## AgPd<sub>2</sub>Se<sub>3</sub> [P-3m1]
r²SCAN+rVV10 results
G: 21 GPa
tensile modulus: 58 GPa

## rock-salt TiN [Fm-3m], (100) surface plane
r2SCAN results
WF: 2.74 eV
experiment: TiN (Fm-3m): work function = 3.74 eV

## chalcopyrite MgSnP<sub>2</sub>, (211) surface plane
r2SCAN results
surface energy: 0.88 J/m^2

## LiAu7Al2 [I4/mmm], (112) surface
r2SCAN results
surface energy: 0.92 J/m^2